tetragonal Hf2Ni9Sn (112) surface (No. 123), treated as non-magnetic | PBEsol | surface energy: 2.32 J/m²
tetragonal Mn5BeB2 (110) surface (No. 140) | r2SCAN | surface energy: 2.53 J/m²